bilayer of α-In2Se3-type In2S3 (fourfold side up) on α-In2Se3-type In2S3 (fourfold side down) in AbBcA CaBbC stacking, bottom-up stacking notation, uppercase anions / optB86b-vdW (remark: not checked against measurements; sensitive to the choice of valence shells) / energy relative to AbBcA BcAaB stacking 7.97 meV per unit cell / d_int (distance between the layers' facing atomic planes) 2.938 angstrom
bilayer of α-In2Se3-type Ga2Se3 (fourfold side up) on α-In2Se3-type Ga2Se3 (fourfold side down) in AbBcA AbCcA stacking, bottom-up stacking notation, uppercase anions / optB86b-vdW (remark: not checked against measurements; sensitive to the choice of valence shells) / energy relative to AbBcA BcAaB stacking 93.28 meV per unit cell / d_int (distance between the layers' facing atomic planes) 3.820 angstrom